Simulation summary

## bare TiN(100) surface, reaction Si(nPr)Cl3 → SiC3H7Cl2* + Cl* (Si(nPr)Cl3 = trichloro(propyl)silane), lateral cell area 1.16 nm², under 10 Pa of gas
transition-state theory on optB88-vdW//r2SCAN+rVV10 results
remark: r2SCAN+rVV10 missed its lab check on sticking probabilities; its electronic state is in doubt
log10 k_fwd (k_fwd in s⁻¹, adsorbed reactant) at 250 °C: 2.1
log10 of the backward rate constant (s⁻¹) at 250 °C: -5.8
log10 γ (γ = reaction probability per collision) at 250 °C: -0.4

## clean (111) facet of Cu, reaction [C4H3S]* + HfCp(NMe2)3 → NMe2* + [C4H3S]Hf(C5H5)(NMe2)2* (HfCp(NMe2)3 = (cyclopentadienyl)tris(dimethylamido)hafnium) at a full inhibitor layer of thiophene (bound by thiophene → C4H3S* + ½ H2; 4.7 per nm²), less one molecule per cell,, lateral cell area 1.48 nm², under 10 Pa of gas
transition-state theory on optB88-vdW//r2SCAN+rVV10 results
remark: not checked against measurements; from a constrained structure, not a true saddle; with estimated vibrations
log10 k_fwd (k_fwd in s⁻¹, adsorbed reactant) at 250 °C: -11.1

## a-HfO2 with an OH site density of 6.7 sites/nm², reaction O-H* + Hf(NMe2)4 → O-Hf(NMe2)3* + HNMe2 (Hf(NMe2)4 = tetrakis(dimethylamido)hafnium) at a full inhibitor layer of benzotriazole (bound by benzotriazole + OH* → C6H4N3* + H2O; 4.2 per nm²), lateral cell area 1.19 nm², under 10 Pa of gas
transition-state theory on optB88-vdW//r2SCAN+rVV10 results
remark: not checked against measurements; a higher saddle may lie on the way; a surface atom is drawn up, over an unknown barrier; an unconfirmed saddle; one patch of a glass that a learned potential made; with estimated vibrations
log10 k_fwd (k_fwd in s⁻¹, adsorbed reactant) at 250 °C: -20.9

## a-SiO2 with an OH site density of 4.1 sites/nm², reaction [C8H17O3P]H* + MoCl5 → [C8H17O3P]MoCl4* + HCl at a full inhibitor layer of octylphosphonic acid (bound by OctPO3H2 + OH* → PC8H18O3* + H2O; 4.1 per nm²), less one molecule per cell,, lateral cell area 1.45 nm², under 10 Pa of gas
transition-state theory on HSE06-D3(BJ)//r2SCAN+rVV10 results
remark: not checked against measurements; from a constrained structure, not a true saddle; one patch of a glass that a learned potential made; the products lie above the transition state; the reference layer relaxed to a lower form; the slab has a lower form; with estimated vibrations
log10 k_fwd (k_fwd in s⁻¹, adsorbed reactant) at 400 °C: 2.3

## clean (110) facet of W, reaction Hf(NMe2)4 → Hf(NMe2)3* + NMe2* (Hf(NMe2)4 = tetrakis(dimethylamido)hafnium) at a full inhibitor layer of acetone (bound by acetone → C3H5O* + ½ H2; 4.7 per nm²), less one molecule per cell,, lateral cell area 1.48 nm², under 10 Pa of gas
transition-state theory on rev-vdW-DF2//r2SCAN+rVV10 results
remark: not checked against measurements; from a constrained structure, not a true saddle; with estimated vibrations
log10 k_fwd (k_fwd in s⁻¹, adsorbed reactant) at 250 °C: -1.9

## clean (0001) facet of Ru, reaction [C2H5O]* + Ru(EtCp)(dmpd) → dmpd* + [C2H5O]Ru(EtCp) (Ru(EtCp)(dmpd) = (2,4-dimethylpentadienyl)(ethylcyclopentadienyl)ruthenium) at a full inhibitor layer of ethanol (bound by EtOH → C2H5O* + ½ H2; 5.7 per nm²), lateral cell area 1.57 nm², under 10 Pa of gas
transition-state theory on optB88-vdW//r2SCAN+rVV10 results
remark: not checked against measurements; a higher saddle may lie on the way; an inhibitor lifts off the surface, over an unknown barrier; from a constrained structure, not a true saddle; with estimated vibrations
log10 k_fwd (k_fwd in s⁻¹, adsorbed reactant) at 250 °C: -10.8

## clean (110) facet of Mo, reaction AlCl3 → AlCl2* + Cl* at a full inhibitor layer of butanethiol (bound by BuSH → C4H9S* + ½ H2; 5.9 per nm²), lateral cell area 1.54 nm², under 10 Pa of gas
transition-state theory on rev-vdW-DF2//r2SCAN+rVV10 results
remark: not checked against measurements; from a constrained structure, not a true saddle; the inhibitors move aside, over an unknown barrier; the top may be a constrained point on the way into the layer; with estimated vibrations
log10 k_fwd (k_fwd in s⁻¹, adsorbed reactant) at 250 °C: -13.8